DFT results

At the r²SCAN level, Ga4SiO8 [C2/m, no. 12] ((001) plane strained biaxially by +3%) shows a lattice constant a of 12.66 Å, a lattice constant b of 3.031 Å, a lattice constant c of 9.258 Å, a density of 5.110 g/cm³, a mean distance to the nearest neighbour of 1.832 Å and a shortest distance from Si to its first shell of neighbours of 1.713 Å. At the r²SCAN level, spinel ZnGa2O4 (P = 3 GPa) shows a lattice constant a of 8.307 Å, a density of 6.229 g/cm³, a mean distance to the nearest neighbour of 1.969 Å, a shortest distance from Ga to its first shell of neighbours of 1.987 Å, a longest distance from Ga to its first shell of neighbours of 1.987 Å and a change in volume of -1.464 %. Measurements on ZnGa2O4 (Fd-3m) at ambient pressure find a density of 6.1544 g/cm³. Measurements on ZnGa2O4 (spinel, Fd-3m) at ambient pressure find a = 8.37 Å. At the r²SCAN level, Ga2SiTe [I-42d, no. 122] shows a lattice constant a of 5.908 Å, a lattice constant c of 11.83 Å, a density of 4.749 g/cm³ and a mean distance to the nearest neighbour of 2.485 Å. According to r2SCAN+rVV10, r-BN [R3m] (-1% biaxial strain in the (0001) plane) has a lattice constant a of 2.477 Å, a lattice constant c of 9.673 Å, a density of 2.405 g/cm³, a mean distance to the nearest neighbour of 1.430 Å, a shortest distance from B to its first shell of neighbours of 1.430 Å and a longest distance from B to its first shell of neighbours of 1.430 Å. In the lab, unstrained BN (r-BN, R3m) shows a = 2.504, c = 10 Å (298 K, X-ray structural analysis) and a density of 2.29 g/cm³. According to HSE06, Na3InI2Cl4 [P-1, no. 2] has a lattice constant a of 7.244 Å, a lattice constant b of 7.301 Å, a lattice constant c of 7.368 Å, a density of 3.203 g/cm³, a mean distance to the nearest neighbour of 2.699 Å and a shortest distance from Cl to its first shell of neighbours of 2.569 Å. At the r²SCAN level, Pd2CuSn4 [R-3m, no. 166] ((10-10) plane strained biaxially by -0.8%) shows a lattice constant a of 4.327 Å, a lattice constant c of 27.00 Å, a density of 8.627 g/cm³, a mean distance to the nearest neighbour of 2.663 Å, a shortest distance from Cu to its first shell of neighbours of 2.576 Å and a longest distance from Cu to its first shell of neighbours of 2.784 Å. At the r²SCAN level, Zn3TeS2 [I212121, no. 24] ((001) plane strained biaxially by +3%) shows a lattice constant a of 4.121 Å, a lattice constant b of 6.925 Å, a lattice constant c of 17.66 Å, a density of 5.113 g/cm³, a mean distance to the nearest neighbour of 2.463 Å and a shortest distance from Zn to its first shell of neighbours of 2.408 Å. According to r²SCAN, Al3PAsSb [P3m1, no. 156] has a lattice constant a of 4.082 Å, a lattice constant c of 20.07 Å, a density of 3.540 g/cm³ and a mean distance to the nearest neighbour of 2.461 Å. According to r²SCAN, Ba2FeO3 [Immm] has a lattice constant a of 3.842 Å, a lattice constant b of 4.110 Å, a lattice constant c of 13.30 Å, a density of 5.985 g/cm³, a mean distance to the nearest neighbour of 2.238 Å and a mean distance from Fe to its 4 nearest neighbours of 2.012 Å. At the HSE06 level, anticotunnite Li2O (+0.8% uniaxial deformation along [100]) shows a lattice constant a of 5.086 Å, a lattice constant b of 3.083 Å, a lattice constant c of 5.798 Å, a density of 2.183 g/cm³, a mean distance to the nearest neighbour of 1.938 Å and a shortest distance from O to its first shell of neighbours of 1.934 Å. As measured, unstrained Li2O (Fm-3m) has a density of 2.01 g/cm³ (288 to 293 K). At the r²SCAN level, MgSn4Se5 [R-3m] (+1% biaxial strain in the (0001) plane) shows a lattice constant a of 4.227 Å, a lattice constant c of 51.09 Å, a density of 5.634 g/cm³, a mean distance to the nearest neighbour of 2.952 Å, a shortest distance from Sn to its first shell of neighbours of 2.998 Å and a longest distance from Sn to its first shell of neighbours of 3.043 Å. At the r²SCAN level, BaMg2P2O8 [R-3, no. 148] shows a lattice constant a of 4.849 Å, a lattice constant c of 23.14 Å, a density of 3.974 g/cm³ and a mean distance to the nearest neighbour of 1.721 Å. At the r²SCAN level, Ga2NSb [Pmc21, no. 26] shows a lattice constant a of 3.694 Å, a lattice constant b of 6.617 Å, a lattice constant c of 6.127 Å, a density of 6.103 g/cm³, a mean distance to the nearest neighbour of 2.162 Å and a shortest distance from Sb to its first shell of neighbours of 2.602 Å. According to r2SCAN+D3(BJ), InSbS2Se [P21/m, no. 11] has a lattice constant a of 6.324 Å, a lattice constant b of 5.334 Å, a lattice constant c of 7.899 Å, a density of 4.791 g/cm³, a mean distance to the nearest neighbour of 2.506 Å and a β of the conventional cell of 98.91 °. According to r²SCAN, Fe [Fm-3m, no. 225] (remark: doubtful) has a lattice constant a of 3.413 Å, a density of 9.333 g/cm³, a mean distance to the nearest neighbour of 2.413 Å and a mean distance from Fe to its 12 nearest neighbours of 2.413 Å. In the lab, it shows a = 3.591 Å (γ, fcc, 295 K). In the lab, Fe (α, Im-3m) shows a density of 7.87 g/cm³. According to r2SCAN+rVV10, In2CdF4 [I4/mmm, no. 139] ((001) plane strained biaxially by +2.4%) has a lattice constant a of 3.931 Å, a lattice constant c of 15.05 Å, a density of 5.968 g/cm³, a mean distance to the nearest neighbour of 2.378 Å, a shortest distance from In to its first shell of neighbours of 2.404 Å and a longest distance from In to its first shell of neighbours of 2.404 Å. At the r²SCAN level, In5AlAs2Sb4 [P3m1, no. 156] ((0001) plane strained biaxially by +2%) shows a lattice constant a of 4.575 Å, a lattice constant c of 21.76 Å, a density of 5.213 g/cm³, a mean distance to the nearest neighbour of 2.725 Å, a shortest distance from Al to its first shell of neighbours of 2.451 Å and a longest distance from Al to its first shell of neighbours of 2.710 Å. At the HSE06+D3 level, O1-NiO2 [P-3m1, no. 164] shows a lattice constant a of 2.761 Å, a density of 4.978 g/cm³, a mean distance to the nearest neighbour of 1.846 Å, a shortest distance from O to its first shell of neighbours of 1.846 Å and a longest distance from O to its first shell of neighbours of 1.846 Å. According to HSE06, Cd2Si2PSbAs2 [C2, no. 5] (+2% uniaxial deformation along [010]) has a lattice constant a of 12.32 Å, a lattice constant b of 6.081 Å, a lattice constant c of 5.967 Å, a density of 4.878 g/cm³, a mean distance to the nearest neighbour of 2.408 Å and a shortest distance from Cd to its first shell of neighbours of 2.574 Å. At the r²SCAN level, CsLiCu2Br4 [I222] (+0.5% uniaxial strain along [100]) shows a lattice constant a of 6.708 Å, a lattice constant b of 8.446 Å, a lattice constant c of 9.135 Å, a density of 3.764 g/cm³, a mean distance to the nearest neighbour of 2.479 Å and a shortest distance from Li to its first shell of neighbours of 2.556 Å. At the r²SCAN level, BaSr4 [R-3m, no. 166] shows a lattice constant a of 6.884 Å, a lattice constant c of 20.98 Å, a density of 2.822 g/cm³ and a mean distance to the nearest neighbour of 4.181 Å. At the r²SCAN level, YCo2GeAs [Fmm2] shows a lattice constant a of 5.673 Å, a lattice constant b of 5.682 Å, a lattice constant c of 9.745 Å, a density of 7.492 g/cm³, a mean distance to the nearest neighbour of 2.471 Å and a mean distance from Ge to its 5 nearest neighbours of 2.368 Å. According to r²SCAN, L12 VRh3 has a lattice constant a of 3.774 Å, a density of 11.11 g/cm³, a mean distance to the nearest neighbour of 2.668 Å, a shortest distance from V to its first shell of neighbours of 2.668 Å and a longest distance from V to its first shell of neighbours of 2.668 Å. When it is measured, a = 3.795 Å (L1_2). According to PBEsol, Zr2RuHg [P4/mmm, no. 123] has a lattice constant a of 3.199 Å, a lattice constant c of 7.396 Å, a density of 10.62 g/cm³ and a mean distance to the nearest neighbour of 2.857 Å. At the r²SCAN level, PdAg3 [Pm-3m, no. 221] shows a lattice constant a of 4.049 Å, a density of 10.76 g/cm³, a mean distance to the nearest neighbour of 2.863 Å and a shortest distance from Pd to another atom of 2.863 Å. According to r²SCAN, In2Ga3P3As2 [R3m, no. 160] has a lattice constant a of 4.039 Å, a lattice constant c of 49.75 Å, a density of 4.831 g/cm³ and a mean distance to the nearest neighbour of 2.429 Å. At the r2SCAN+D3(BJ) level, P [Amm2, no. 38] shows a lattice constant a of 3.241 Å, a lattice constant b of 9.938 Å, a lattice constant c of 7.850 Å, a density of 2.441 g/cm³, a mean distance to the nearest neighbour of 2.168 Å and a shortest distance from P to its first shell of neighbours of 2.133 Å. Experimentally, P (yellow (white) phosphorus, I-43m) has a density of 1.82 g/cm³ (293 K). According to r²SCAN, LaSe2 [Immm, no. 71] has a lattice constant a of 4.359 Å, a lattice constant b of 5.879 Å, a lattice constant c of 13.96 Å, a density of 5.510 g/cm³, a mean distance to the nearest neighbour of 2.758 Å and a mean distance from Se to its nearest neighbour of 2.664 Å. According to r²SCAN, BaLa2SnO6 [R3, no. 146] has a lattice constant a of 6.101 Å, a lattice constant c of 15.73 Å, a density of 6.188 g/cm³, a mean distance to the nearest neighbour of 2.204 Å, a shortest distance from O to its first shell of neighbours of 2.092 Å and a longest distance from O to its first shell of neighbours of 2.535 Å. At the r²SCAN level, In2Ga2AsSb3 [Pmm2] (+2% biaxial strain in the (100) plane) shows a lattice constant a of 4.344 Å, a lattice constant b of 4.504 Å, a lattice constant c of 12.76 Å, a density of 5.384 g/cm³, a mean distance to the nearest neighbour of 2.678 Å and a shortest distance from Ga to its first shell of neighbours of 2.564 Å. At the r²SCAN level, LiZn2ScSe4 [I-42m] (at 0.5 GPa) shows a lattice constant a of 5.729 Å, a lattice constant c of 11.74 Å, a density of 4.298 g/cm³, a mean distance to the nearest neighbour of 2.483 Å, a shortest distance from Li to its first shell of neighbours of 2.516 Å and a longest distance from Li to its first shell of neighbours of 2.516 Å. According to r²SCAN, Sc2O2S [P-3m1, no. 164] has a lattice constant a of 3.541 Å, a lattice constant c of 6.268 Å, a density of 3.757 g/cm³, a mean distance to the nearest neighbour of 2.233 Å, a shortest distance from O to its first shell of neighbours of 2.112 Å and a longest distance from O to its first shell of neighbours of 2.154 Å.